{"formula": "SrGe2O5", "sg": "C2/c", "xc": "HSE", "calculated electronic band gap [eV]": 4.35}
{"formula": "Tl4Si2Te5Se", "sg": "P-1", "xc": "r2SCAN+rVV10", "calculated electronic band gap [eV]": 0.82}